Calculated properties

V2S5 (C2/c) | PET-OMat-S (machine-learned potential) (remark: without LO-TO splitting) | highest phonon wavenumber at q = 0 (without LO–TO splitting): 329 cm^-1
monoclinic Cd₂Sn₂AsP₃ (C2, no. 5) | DFT-HSE06 (remark: without LO-TO splitting) | highest phonon wavenumber at q = 0 (without LO–TO splitting): 345 cm^-1
Mg3CdO2S2 (C2) | DFT-r2SCAN (remark: without LO-TO splitting) | highest phonon wavenumber at q = 0 (without LO–TO splitting): 526 cm^-1
tetragonal Nb₃Pt₄ (I4/mmm, no. 139) | DFT-r2SCAN (remark: without LO-TO splitting) | highest phonon wavenumber at q = 0 (without LO–TO splitting): 244 cm^-1